Pt5TaTi2 (Ibam, No. 72)
functional: r²SCAN
absorption of a small sphere in water (400 to 700 nm): 8.6 μm²/μm³
absorption of a small sphere in water (700 to 1350 nm): 4.1 μm²/μm³

Ga3PtSr2 (P63/mmc, No. 194)
functional: r²SCAN
absorption of a small sphere in water (400 to 700 nm): 17 μm²/μm³
absorption of a small sphere in water (700 to 1350 nm): 5.8 μm²/μm³

GaCaAs (Pnma, No. 62)
functional: r²SCAN
absorption of a small sphere in water (400 to 700 nm): 8.2 μm²/μm³
absorption of a small sphere in water (700 to 1350 nm): 4.2 μm²/μm³

RuCo2La (R-3m, No. 166)
functional: r²SCAN
absorption of a small sphere in water (400 to 700 nm): 10 μm²/μm³
absorption of a small sphere in water (700 to 1350 nm): 3.5 μm²/μm³